DFT results

Q: What does r2SCAN+rVV10 give for Pt4NiAl2Co3 (Amm2, #38) (remark: doubtful: the cell and its end members may not have kept one structure)?
A: The mixing energy relative to Pt4NiAl5 and Pt4NiCo5 in the Cmmm structure is -42.16 meV/atom.